Computed values

Within HSE06, Cs<sub>2</sub>SnCl<sub>4</sub>Br<sub>2</sub> (I4/mmm, #139) is found to have a theoretical electronic band gap of 3.48 eV.
Within HSE06, NaRhTe<sub>2</sub> (P-3m1, #164) is found to have a theoretical electronic band gap of 0.73 eV.